Computed values

## LaScTaNbO8 (I-4)
SevenNet-l3i5+D3(BJ) (machine-learned potential) results
mean atomic volume: 12.6 Å³ per atom

## Zn3Al2Si3N8 (Pm)
GGA-PBEsol results
mean atomic volume: 10.4 Å³ per atom